DFT results

[r²SCAN+rVV10] Bi4Pt4Ba3 (space group Imm2, orthorhombic): shear modulus = 17 GPa, Young's modulus = 48 GPa
[r²SCAN+rVV10] In4Se3S (space group P63mc, hexagonal): shear modulus = 16 GPa, Young's modulus = 40 GPa
[DFT (r2SCAN)] MgHg2Cd2Te5 (space group I-4m2): shear modulus = 14 GPa, Young's modulus = 37 GPa
[DFT (r2SCAN)] IrNdGe (space group Pnma, orthorhombic): shear modulus = 41 GPa, Young's modulus = 112 GPa